Computed values

At the r2SCAN level, LaNi2P2 in I4/mmm (remark: doubtful: it relaxed to a cell whose proportions differ from the given one's by over 8%) shows an E_f of -1.07 eV atom⁻¹.
According to HSE06, Sc2AgF8 in C2/m has an E_f of -3.19 eV atom⁻¹.
At the vdW-DF3-opt2 level, AuGaSe₂ (gold gallium selenide) in I4̄2d shows an E_f of -0.27 eV atom⁻¹.
At the r2SCAN level, TiMo3S6Te2 in P3m1 (remark: doubtful: it includes the strain energy of another functional's geometry) shows an E_f of -0.87 eV atom⁻¹.